Simulation summary

The initial uptake of tetrakis(tert-butoxo)hafnium after the inhibitor pyridine (100 Pa; a full layer wherever it stays) on bare copper(111) versus amorphous HfO2, OH coverage 6.7 nm⁻² (precursor at 10 Pa) was studied in transition-state theory on r2SCAN+rVV10 (no better than guessing on published processes) (remark: this method missed its lab check on sticking probabilities; first steps on ideal surfaces, not a film's selectivity; one patch of a glass that a learned potential made; this approach missed its lab check on selectivity; uptake on Cu(111) is rough), where its orders of magnitude by which uptake on Cu(111) is faster than on HfO2 at 150 °C equals -36.2 and its orders of magnitude by which uptake on Cu(111) is faster than on HfO2 at 250 °C equals -31.1.